{"formula": "P-3m1 Sc2C(01-11) on P-31m Li2ZrF6(10-10)", "xc": "r2SCAN+rVV10 with HSE06 band edges", "remark": "this method failed a lab check: a barrier's change between two metals on one substrate", "n-SBH [eV]": 0.80, "p-SBH [eV]": 8.19}
{"formula": "potassium(110) (Im-3m)/InGaO3(0001) (P63/mmc) junction", "xc": "r2SCAN+rVV10", "minimum atom–atom distance between film and substrate [Å]": 2.53, "interface dipole [eV]": -1.97}
{"formula": "cadmium(0001) deposited on Si-terminated lanthanum oxyorthosilicate (010)", "xc": "r2SCAN+rVV10 with HSE06 band edges", "n-SBH [eV]": 2.21}
{"formula": "VPt3 deposited on silicon(100)", "xc": "r²SCAN", "specific interfacial energy [J/m²]": -1.16}